DFT results

## tetragonal rutile SnO2, S_O center, charge +1, spin 1/2, about C2v symmetry, nucleus: Sn with 6 O at 2.06 to 2.10 Å, 3.75 Å from the atom with the most spin, mean of 2 alike
HSE06 results
remark: this charge is never the stable one; the isotropic part lacks core polarization
isotropic ¹¹⁹Sn hyperfine coupling a: 15.9 MHz
axial ¹¹⁹Sn hyperfine coupling b (A∥ = a + 2b): -0.30 MHz